Simulation summary

aqueous [Ba(C6H4O2)(H2O)6] (distorted dodecahedral, singlet, ligand bound by 2 phenolic O; ligand, in any protonation state: catecholate) was studied in B3LYP-D4/C-PCM with no outer waters, where its shortest bond length from Ba to the ligand's phenolic O equals 2.701 Å, its longest bond length from Ba to the ligand's phenolic O equals 2.725 Å, its shortest bond distance between barium and an aqua ligand equals 2.801 angstrom and its Ba–H2O bond length (max) equals 2.979 angstrom.